Simulation summary

alpha-AlF3, Ti on the Al site (TiAl), defect formation energy minimized over growth conditions; r²SCAN with HSE06 band edges; formation energy (E_F = E_g/2) 0.20 eV
Nd2Co(SO4)2(TeO3)2 (P-1), at 300 K; r²SCAN+U; lattice thermal conductivity κ_L 2.1 W/mK; κ_L (isotopically pure) 2.1 W/mK; lattice thermal conductivity at a crystallite size of 100 nm 1.7 W/mK; lattice thermal diffusivity 1.0 mm²/s; heat-capacity-weighted phonon–phonon linewidth in per cent of frequency 2.3
monoclinic LaPdScSe3 (#11); GW (G₀W₀@HSE06); calculated min. direct gap 0.49 eV
hexagonal Y4MnOS6 (#186); r²SCAN + SOC; magnetic anisotropy constant K -0.048 MJ/m³; MCA energy -0.070 meV per magnetic atom
monoclinic Co(O2)F2 (#13); r²SCAN+U+rVV10; splitting between the highest spin-up and highest spin-down valence states 0.00 eV
hexagonal Sr2IrAl3 (#194), 193Ir Mössbauer effect; r²SCAN; QS(Ir) -1.99 mm/s; V_zz(Ir) -12.9 ×10²¹ V/m²; EFG asymmetry (Ir) 0.00
orthorhombic Hf2ZrIr (#63), 193Ir Mössbauer effect; r²SCAN; QS(Ir) 5.85 mm/s; V_zz(Ir) 36.2 ×10²¹ V/m²; EFG asymmetry (Ir) 0.55
C4H8Cl2CoO2 (C2/c); r²SCAN+rVV10; mean Bader charge on cobalt atoms 1.30 e; mean Bader charge on hydrogen atoms 0.07 e; mean Bader charge on carbon atoms 0.44 e; mean Bader charge on oxygen atoms -1.12 e; mean Bader charge on chlorine atoms -0.68 e
orthorhombic Fe3NiP2 (#26); r²SCAN + SOC; magnetic anisotropy constant K 0.28 MJ/m³; MCA energy 0.038 meV per magnetic atom
tetragonal FePd9Ga2 (#123); r²SCAN + SOC; iron orbital moment m_orb for S ∥ c 0.056 μ_B; iron orbital moment m_orb for S ∥ a 0.058 μ_B
tetragonal Fe5ZnAl2 (#139); r²SCAN + SOC; zinc orbital moment m_orb for S ∥ c -0.002 μ_B; aluminum orbital moment m_orb for S ∥ c -0.003 μ_B; zinc orbital moment m_orb for S ∥ a -0.002 μ_B; aluminum orbital moment m_orb for S ∥ a -0.002 μ_B
rhombohedral Bi3InS6 (#160); r²SCAN + SOC (remark: The undoped crystal's own electrons and holes change the coefficient by 10 μV/K or more up to 10¹⁸ per cm³ at 600 K and up to 10¹⁹ at 900 K, and the second set's often at heavier doping and lower temperature too. Those values, of which some even have their sign reversed, hang on the gap, and on giving electrons and holes the same relaxation time. r2SCAN usually makes a gap too narrow. HSE06 gives these bands a gap of 0.81 eV); intrinsic c-axis thermopower at 300 K 826 μV/K; intrinsic c-axis thermopower at 600 K 555 μV/K; intrinsic c-axis thermopower at 900 K 475 μV/K
Zr3Ag on a-SiO2; r²SCAN (remark: a learned potential made the glass); unrelaxed work of adhesion 1.614 J/m2
monoclinic Zn2NiIrO6 (#14); r²SCAN; Curie–Weiss temperature -417 K
monoclinic KBiO2 (#15); r²SCAN; rms displacement of K along the a axis at 298 K 0.126 Å; r.m.s. amplitude of vibration of potassium parallel to the b axis at 298 K 0.140 Å; root-mean-square displacement of potassium along the c axis at 298 K 0.114 Å; rms displacement of Bi along the a axis at 298 K 0.106 Å; r.m.s. amplitude of vibration of bismuth parallel to the b axis at 298 K 0.118 Å; root-mean-square displacement of bismuth along the c axis at 298 K 0.110 Å
a-Se62Sb38; r²SCAN+rVV10; mean coordination number 2.475